DFT results

Within r²SCAN, the barium copper mercury oxide Ba₃Cu₂HgO₆ [P4/mmm, tetragonal] is found to have an energy offset ΔE to the next same-spin valence band of 0.00 eV.
the copper magnesium cobalt oxide CuMgCoO₄ [Imma, orthorhombic] was studied in r2SCAN+U, where its energy offset ΔE to the next same-spin valence band equals 0.22 eV.